Computed values

We ran r²SCAN+rVV10 on trisilylamine adsorbed on bare θ-TaN(0001), ending in Ta (coverage 1.12 per nm², intact) (remark: this method missed its lab check; the surface is metastable, as it has a lower form; at best metastable, as a reacted form is lower in r2SCAN+rVV10) and found that its adsorbate binding energy Eb (more negative = stronger binding) is -7.96 eV.